Computed values

Ge(111) terminated with 1 ML H (one per top Ge atom) and carrying an extra 4.8 H/nm², removal of one surface atom as GeH2(g), 1.25 nm² cell by r²SCAN+rVV10 (remark: not checked against measurements; a rebuilt layer, which a real surface needn't reach; an upper bound) => E$_{removal}$ (easiest site found, any ligands from the surface) 2.35 eV